Task: estimate the PBEsol result for La2AlO2 in I4/mmm, No. 139.
Answer: volume per atom 22.3 Å3/atom

Q: What does rSCAN give for Cs2TlRhCl6 in Fm-3m?
A: The volume per atom is 30.2 Å3/atom.

Q: What does PBEsol give for Y6MoO12 in R-3, No. 148?
A: The volume per atom is 13.2 Å3/atom.

Task: estimate the r²SCAN result for Na4AuI2Cl in P-1, No. 2.
Answer: volume per atom 28.9 Å3/atom

Task: estimate the PET-OMat-S (machine-learned potential) result for HfPb in Cmcm, No. 63.
Answer: volume per atom 23.9 Å3/atom

Q: What does r²SCAN give for SrCuBi in P-6m2?
A: The volume per atom is 28.1 Å3/atom.

Task: estimate the PBEsol result for PuPd3C in Pm-3m, No. 221.
Answer: volume per atom 15.5 Å3/atom

Q: What does rev-vdW-DF2 give for SbN9 in R-3, No. 148?
A: The volume per atom is 14.2 Å3/atom.